Simulation summary

orthorhombic Cu₃AsS₄, Bi replacing As, 1 out of 4 / r2SCAN / length of lattice vector a 7.450 angstrom / lattice constant b 6.466 angstrom / unit-cell parameter c 6.190 angstrom / average distance from the dopant site to its 4 nearest neighbors 2.580 angstrom / volume change per atom 2.997 %
monoclinic Bi1 Ge2 Sb3 Te8 [Pm, No. 6] / r2SCANh (remark: doubtful: it includes the strain energy of another functional's geometry) / mixing enthalpy with respect to R-3m GeBi₂Te₄ and R-3m GeSb₂Te₄ 0.064 meV/atom
(100) tetragonal As1 Sc1 Y1 surface [P4/nmm, No. 129], film thickness 6.1 Å / LDA / electronic density of states near the Fermi level (within about 0.2 eV) 1.388 states/eV per atom
TaNiGe [P-62m], neutral Ni vacancy, 27-atom cell, from the pure elements / r2SCAN / formation energy E_f 1.22 eV
K2MnI5 [I4mm], (100) surface, 4.2 Å film / r2SCAN / net spin moment 0.50 Bohr magnetons per atom
orthorhombic ordered GeS₀.₂₅Se₀.₇₅ [Cmc2₁, No. 36] / rev-vdW-DF2 / hole effective mass mh* harmonically averaged over directions 0.439 m0
GaSe2 [P-1], sheet, 2 layers / HISS / CBM effective mass 0.29 m0
trigonal Cd2 Eu1 Sb2 [P-3m1, No. 164] / PBEsol (remark: doubtful) / electronic density of states near the Fermi level (within about 0.2 eV) 0.513 states/eV per atom
(11-20) hexagonal C1 Mo2 N2 Ta1 surface [P-6m2, No. 187], film thickness 7.2 Å / optB88-vdW / work function φ 4.76 eV
triclinic Li4 Mg2 S7 Se1 Sn2 [P1, No. 1] / SevenNet-0 (machine-learned potential) / incompressibility 32 GPa
tetragonal Hf1 Si3 Ta4 [I4/mcm, No. 140] / optB88-vdW / computed band gap 0.00 eV
(101) tetragonal Ir4 Ru1 W5 surface [P4/mmm, No. 123], film thickness 10.9 Å / r2SCAN / electronic density of states near the Fermi level (within about 0.2 eV) 0.727 states/eV per atom